Computed values

At the PBE0@PBE level, GaAl₂P₃ (No. 21) (-3% (010) biaxial strain, out-of-plane dimension fixed) shows a theoretical band gap Eg of 2.7 eV.
At the DFT-LDA level, SnZnSi₂O₆ (No. 15) (remark: doubtful: it includes the strain energy of another functional's geometry) shows an E_form of -2.4 eV atom⁻¹.
According to PBE+U, Ni5CrO8 (R-3m) has a magnetic moment per atom of 0.7 Bohr magnetons per atom.
At the DFT-LDA level, Co₃Cu₄ (No. 166) (remark: doubtful: it includes the strain energy of another functional's geometry) shows an E_form of 0.1 eV atom⁻¹.
According to DFT (PBE), BeZnO₂ (No. 31) ((001) in-plane biaxial strain of -3%) has a mean atomic volume of 9 Å^3/atom.
According to DFT (PBEsol), YGaP₂ (No. 115) has a mean atomic volume of 25 Å^3/atom.
According to DFT (PBE), a sheet of CuSnO₂ (remark: doubtful) has a mean density of states in a window of roughly ±0.2 eV centred on EF of 0.233 states/eV per atom.
At the DFT (PBEsol) level, Zr₃Al (No. 223) (remark: without LO-TO splitting) shows a highest-frequency Γ mode without LO–TO splitting of 252 cm⁻¹.
According to PET-OMat-S (machine-learned potential), MgZn3S3Se (P3m1) (remark: without LO-TO splitting) has a highest-frequency Γ mode without LO–TO splitting of 351 cm⁻¹.
According to DFT (PBE), a sheet of indium(II) sulfide (InS) (in-plane strain: +1.5%, biaxial) has a theoretical band gap Eg of 1.4 eV.
According to DFT (PBEsol), Sc2In2AlN5 (C2/m) (-0.75% uniaxial strain along [010]) has a theoretical lowest direct bandgap of 1.587 eV.
According to GW (G₀W₀@PBE), BaSrHf2O6 (P4/mmm) has a theoretical band gap Eg of 5.2 eV.
At the DFT-LDA level, NiBr2 (P-3m1) (started as octahedral (1T)) shows a magnetic moment per atom of 0.7 Bohr magnetons per atom.
At the HSE03 level, a sheet of CrNbSe₄ shows a magnetic moment per atom of 0.5 Bohr magnetons per atom.
According to PBE0@PBE, a sheet of Hf₃S₄Se₂ (+1% in-plane uniaxial strain perpendicular to the shortest lattice vector, other dimensions fixed) has an ionization potential of 6.8 eV.
According to rev-vdW-DF2, ordered Mg₀.₅Zn₀.₅Cl₂ (No. 115) (-2% strain applied along the [110] axis) has a mean atomic volume of 25 Å^3/atom.
At the DFT-LDA level, Ag₂Cu₃NiSn₂ (No. 6) shows an E_form of 0.0 eV atom⁻¹.
According to PET-OMat-S+D3(BJ) (machine-learned potential), Rb₂SBr₃I₃ (No. 160) has a mean atomic volume of 35 Å^3/atom.
At the DFT (PBE) level, MgCoAu (No. 38) (at 5 GPa) shows an electronic density of states at the Fermi level N(EF) of 0.719 states/eV per atom, a degree of spin polarisation around EF of -51.88 % and a maximum spin magnetic moment on a single atom of 1.555 μB.
According to DFT (PBE), LuIn₃ (No. 221) (remark: doubtful) has an average Fermi velocity of 7.616 10⁵ m/s.
According to DFT-LDA, FePdB₂ (No. 38) has an E_form of -0.2 eV atom⁻¹.
At the DFT (PBEsol) level, PdNiSi₂ (No. 31) shows a lowest optical phonon frequency at Γ (imaginary shown as negative) of 109.9 cm⁻¹.
At the DFT-LDA level, ScCu₂GaO₄ (No. 162) shows a theoretical band gap Eg of 1.7 eV.
At the DFT (PBE) level, ordered Ga₀.₅Al₁.₅O₃ (No. 146) (uniaxial [0001] strain of -3%, laterally clamped) shows a strain-induced change in total energy of 11.29 meV atom⁻¹ and a uniaxial stress σ (positive in tension) of -12.98 GPa.